Task: estimate the r2SCAN+rVV10 result for SOCl2 adsorbate on the clean (111) surface of copper (coverage 1.14 per nm², reacted: split into SO (on Cu) and 2 × Cl (on Cu), 2 S-Cl bonds opened).
Answer: net Bader charge on the adsorbate's original atoms -1.74 e and ΔΦ 0.48 eV

Q: What does transition-state theory on HSE06-D3(BJ)//r2SCAN+rVV10 give for HfCl4 adsorbed on a full inhibitor layer of aniline (bound by aniline → C6H6N* + H*; 1.4 per nm²), less one molecule per cell, on dried amorphous SiO2 with 1.4 × 10¹⁴ free OH/cm² and strained, exposed surface Si (surface cell area 1.45 nm², p = 10 Pa) (remark: not checked against measurements; one patch of a glass that a learned potential made; the slab has a lower form; with estimated vibrations)?
A: The log10 of the equilibrium fractional coverage by the intact molecule at 250 °C, ignoring reactions is -0.1.